When trigonal Pt3Se10SnZr (space group P3m1) (P = 1.5 GPa) is calculated with OFR2, the density of states within about 0.4 eV of the Fermi energy is 0.180 states/eV per atom. When trigonal AlIn5P6 (space group P-31m) is calculated with WC, the density of states within about 0.4 eV of the Fermi energy is 0.369 states/eV per atom. When monoclinic PbSc (space group P2_1/m) is calculated with HSE06, the density of states within about 0.4 eV of the Fermi energy is 0.485 states/eV per atom. We ran PBEsol on Sn2GePb9 (space group P3m1) and found that its density of states within about 0.4 eV of the Fermi energy is 0.368 states/eV per atom.